Computed values

r2SCAN predicts that LaMgGeH (space group P4/nmm, no. 129) has a magnitude of C_Q(Mg) of 1.36 MHz, a max. NQR freq. (Mg) of 0.409 MHz, an EFG V_zz (Ge) of 4.76 ×10²¹ V/m², a Ge quadrupolar asymmetry parameter η_Q of 0.00, a magnitude of C_Q(Ge) of 22.6 MHz and a max. NQR freq. (Ge) of 3.76 MHz.